wurtzite aluminium antimonide was studied in r2SCAN+rVV10, where its phonon free energy at 50 K equals 36 meV per atom, its phonon free energy at 100 K equals 32 meV per atom, its phonon free energy at 200 K equals 13 meV per atom, its phonon free energy at 298 K equals -15 meV per atom, its phonon free energy at 600 K equals -145 meV per atom and its phonon free energy at 1000 K equals -376 meV per atom.
CdBeSe2 in Pmc21, orthorhombic was studied in r2SCAN, where its Cd RMS displacement per axis at 0 K equals 0.044 Å, its Be RMS displacement per axis at 0 K equals 0.072 Å and its Se RMS displacement per axis at 0 K equals 0.042 Å.